First-principles data

vdW-DF2 run on Si₄CGe₃ (P3m1, No. 156), (112̄0) surface, 9.2 Å film finished: calculated min. direct gap = 0.500 eV
r²SCAN run on Pt5Sn (Cmmm) finished: average DOS within approximately ±0.2 eV of the Fermi level = 0.831 states/eV per atom
optPBE-vdW run on RuNi₃Si₄ (R3, No. 146), neutral oxygen interstitial defect (Oᵢ), 32-atom cell, from the pure elements (remark: doubtful: it includes the strain energy of another functional's geometry) finished: ΔE_f = -0.45 eV
r²SCAN run on CuInTe₂ (R3m, No. 160) finished: average DOS within approximately ±0.4 eV of the Fermi level = 0.123 states/eV per atom
rVV10 run on Ti2Pt3S5Se5 (P1), Ta substituting for Ti (next to 3 S and 3 Se), 1 in 4 finished: substitutional energy = 0.98 eV
r²SCAN run on Rb₃AuBr₂ (I4/mmm, No. 139), substitutional barium on the rubidium site (Ba(Rb)) (next to 4 Au and 2 Br), 1 in 15 (remark: doubtful) finished: substitutional energy = -0.54 eV
r²SCAN+rVV10 run on BeP₂ (C2/c, No. 15), substitutional tellurium on the phosphorus site (Te(P)) (site 1 of 5), 1 in 16 finished: substitutional energy = 1.83 eV
r²SCAN run on TiAg₂Al (P4/mmm, No. 123) finished: formation energy from the elements = -0.03 eV atom⁻¹
HSE06 run on TiGeO₄ (P2₁/c, No. 14), (001) surface, 9.8 Å film finished: ionization energy = 7.91 eV
r²SCAN run on FeCo3 (R-3m), (11-20) surface, 7.4 Å film finished: magnetization M = 2.13 Bohr magnetons per atom
MGGAC run on Ga₂PSb, (010) surface slab, about 7 Å thick ({11-20} on the underlying hexagonal axes), with B for the outermost Ga finished: E_vac − E_F = 5.47 eV
HSE06 run on CoGaB₂O₆ (R3̄, No. 148), substitutional tin on the gallium site (Sn(Ga)), 1 in 4 (remark: doubtful: the cells may be in different spin or electronic states, so their differences needn't come from the stated change) finished: M_tot per cell = 15 μ_B, highest spin magnetic moment among all atomic sites = 3.238 μ_B
r²SCAN run on K2AuBr5 (C2/m) (remark: doubtful) finished: harmonic average of the effective mass of holes over crystal directions = 0.378 m₀
GGA-PBEsol run on La₃RhIn₃Sn₂ (P6̄2m, No. 189) finished: lowest zone-center optical phonon frequency (negative if imaginary) = 82.76 cm⁻¹
PBEsol+DMFT run on TaRh (P2/m, No. 10), (001) surface, 4.5 Å film finished: calculated band gap E_g = 0.00 eV; vs measured: bulk TaRh (phase not stated): band gap 0 eV (a metal, no gap)
r²SCAN run on CuPN₂ (I4̄2d, No. 122), substitutional platinum on the copper site (Pt(Cu)), 1 in 8 finished: M_tot per cell = 1 μ_B, highest spin magnetic moment among all atomic sites = 0.511 μ_B